Compound, Symmetry, System, Theory, Calculated maximum gap around the Fermi energy [eV], Calculated HOMO-LUMO gap [eV], experiment
InAl₂P₃, Cc, "S_P center (site 3 of 3), 1 of 24 replaced", EV93, 2.095, 0.000, -
CuInTe₂, I4̄2d, "Se_Cu center, 1 of 8 replaced", HSE06, 1.093, 0.000, "undoped CuInTe2 (chalcopyrite, I-42d): band gap 0.95 eV (298 K)"